DFT results

When willemite-II Si₃N₄ (I-43d) (at 1.5 GPa) is calculated with PET-OMAD-S (machine-learned potential), the enthalpy with the P31c phase taken as zero is 75.03 meV/atom.